Q: What does r2SCAN give for Ca2Pd5Ga2Al (P4/mbm)?
A: The formation energy is -0.75 eV/atom.

Q: What does r2SCAN give for HgNa₂O₈S₂ (C2/c, No. 15)?
A: The formation energy is -1.59 eV/atom.

Task: estimate the r2SCAN result for Ba2Pd6InB (R-3m).
Answer: formation energy -0.57 eV/atom

Q: What does r2SCAN+U give for CrF₂K₅O₄ (Amm2, No. 38)?
A: The formation energy is -2.27 eV/atom.

Task: estimate the r2SCAN result for IrPtRh₂ (Pmmm, No. 47).
Answer: formation energy -0.03 eV/atom

Task: estimate the r2SCAN result for K₂Mg₂Nb₄O₁₃ (C2/m, No. 12).
Answer: formation energy -2.88 eV/atom

Q: What does r2SCAN give for CuHf₂Pd₉ (P4/mmm, No. 123)?
A: The formation energy is -0.62 eV/atom.

Q: What does r2SCAN give for CuPtSc₂ (P4/mmm, No. 123)?
A: The formation energy is -0.82 eV/atom.

Task: estimate the r2SCAN result for Ge₆Mn₆Sc (Immm, No. 71).
Answer: formation energy -0.27 eV/atom

Task: estimate the r2SCAN result for AlGaMg (P6̄m2, No. 187).
Answer: formation energy -0.04 eV/atom

Q: What does r2SCAN give for F₆Li₃Rh (R3̄, No. 148)?
A: The formation energy is -2.63 eV/atom.

Task: estimate the r2SCAN result for BiCa₅Ga₂ (I4/mcm, No. 140).
Answer: formation energy -0.64 eV/atom

Q: What does r2SCAN+U give for FeInO₅Sr₂ (Cmc2₁, No. 36)?
A: The formation energy is -2.42 eV/atom.

Task: estimate the r2SCAN+U+rVV10 result for K3WBr2Cl6 (C2/m).
Answer: formation energy -1.47 eV/atom

Q: What does r2SCAN give for GeO2 (Cc)?
A: The formation energy is -1.73 eV/atom.
In the lab, GeO2 (phase not stated) shows a formation enthalpy of -580 kJ/mol (298 K).

Q: What does r2SCAN+rVV10 give for CuRbSe₃Te (P2₁/m, No. 11)?
A: The formation energy is -0.45 eV/atom.

Task: estimate the r2SCAN+rVV10 result for Tb2TeSe2 (Immm).
Answer: formation energy -2.01 eV/atom

Task: estimate the r2SCAN result for MgPd₂Y₂ (P4/mbm, No. 127).
Answer: formation energy -0.78 eV/atom

Task: estimate the r2SCAN result for Bi₁₂GaO₂₀ (I23, No. 197).
Answer: formation energy -1.31 eV/atom

Task: estimate the r2SCAN result for Al₂Au₆Zr (P3̄m1, No. 164).
Answer: formation energy -0.35 eV/atom

Task: estimate the r2SCAN result for HfMnP (P6̄2m, No. 189).
Answer: formation energy -1.00 eV/atom

Task: estimate the r2SCAN+U result for CaCu₂F₈Ga (C2/m, No. 12).
Answer: formation energy -2.67 eV/atom

Q: What does r2SCAN+rVV10 give for Br₆CdIn₂Pb (P4mm, No. 99)?
A: The formation energy is -0.83 eV/atom.

Q: What does r2SCAN give for GeNiZr₄ (I422, No. 97)?
A: The formation energy is -0.51 eV/atom.